A Li substitutional on Ga adjacent to an O-site vacancy in beta-gallia [C2/m, No. 12] (charge +2, spin 1, on the Ga site with 4 O at a mean 1.84 Å and the O site with 3 Ga at a mean 1.91 Å, about Cs symmetry, nucleus: Ga with 6 O at 1.94 to 2.12 Å, 3.45 Å from the atom with the most spin, mean of 2 alike) was studied in HSE06 (remark: the isotropic part lacks core polarization), where its principal ⁶⁹Ga hyperfine value (smallest in size) equals -5.75 MHz, its principal ⁶⁹Ga hyperfine value (middle in size) equals -6.31 MHz and its principal ⁶⁹Ga hyperfine value (largest in size) equals -6.50 MHz.
Within HSE06, a Ga substitutional on Si adjacent to a H interstitial defect in 4H-carborundum [P6_3mc, No. 186] (4H polytype, charge -1, spin 1/2, on the quasi-cubic site of Si, about Cs symmetry, nucleus: Ga with 4 C at 1.99 to 2.01 Å, part of the defect, 2.42 Å from the atom with the most spin) (remark: this charge is never the stable one; the isotropic part lacks core polarization) is found to have a principal ⁶⁹Ga hyperfine value (smallest in size) of 70.3 MHz, a principal ⁶⁹Ga hyperfine value (middle in size) of 70.5 MHz and a principal ⁶⁹Ga hyperfine value (largest in size) of 81.7 MHz.
Within HSE06, a Ta interstitial defect in GaAs (gallium monoarsenide) (charge +2, spin 3/2, about Td symmetry, nucleus: Ga with 4 As at 2.44 to 2.47 Å, 6.22 Å from the atom with the most spin, mean of 12 alike) (remark: the isotropic part lacks core polarization) is found to have a principal ⁶⁹Ga hyperfine value (smallest in size) of 2.40 MHz, a principal ⁶⁹Ga hyperfine value (middle in size) of 2.52 MHz and a principal ⁶⁹Ga hyperfine value (largest in size) of 2.85 MHz.
Within HSE06, an O substitutional on P adjacent to a Ga-site vacancy in GaP (gallium monophosphide) (charge 0, spin 1, about C3v symmetry, nucleus: Ga with 4 P at 2.36 to 2.39 Å, 2.36 Å from the atom with the most spin, mean of 6 alike) (remark: the isotropic part lacks core polarization) is found to have a principal ⁶⁹Ga hyperfine value (smallest in size) of -2.41 MHz, a principal ⁶⁹Ga hyperfine value (middle in size) of -11.8 MHz and a principal ⁶⁹Ga hyperfine value (largest in size) of -13.2 MHz.
A Ca substitutional on Ga adjacent to a Mg substitutional on Ga in GaN (gallium mononitride) (charge -1, spin 1/2, about Cs symmetry, nucleus: Ga with 4 N at 1.93 to 1.95 Å, 4.65 Å from the atom with the most spin, mean of 2 alike) was studied in HSE06 (remark: the isotropic part lacks core polarization), where its principal ⁶⁹Ga hyperfine value (smallest in size) equals -2.54 MHz, its principal ⁶⁹Ga hyperfine value (middle in size) equals -2.68 MHz and its principal ⁶⁹Ga hyperfine value (largest in size) equals 4.91 MHz.
Within HSE06, a Li substitutional on Zn adjacent to a Li substitutional on Zn in InGaZnO4 (indium gallium zinc oxide) [P2/m, No. 10] (Ga and Zn ordered in rows, charge -1, spin 1/2, about Cs symmetry, nucleus: Ga with 5 O at 1.88 to 2.12 Å, 1.89 Å from the atom with the most spin) (remark: the isotropic part lacks core polarization) is found to have a principal ⁶⁹Ga hyperfine value (smallest in size) of -102 MHz, a principal ⁶⁹Ga hyperfine value (middle in size) of -102 MHz and a principal ⁶⁹Ga hyperfine value (largest in size) of -105 MHz.
Within HSE06, a Ga substitutional on Al adjacent to an Y substitutional on Al in corundum (aluminium oxide) (charge -1, spin 1/2, about C1 symmetry, nucleus: Ga with 4 O at 1.88 to 2.23 Å, part of the defect and with the most spin) (remark: this charge is never the stable one; the isotropic part lacks core polarization) is found to have a principal ⁶⁹Ga hyperfine value (smallest in size) of 7148 MHz, a principal ⁶⁹Ga hyperfine value (middle in size) of 7151 MHz and a principal ⁶⁹Ga hyperfine value (largest in size) of 7265 MHz.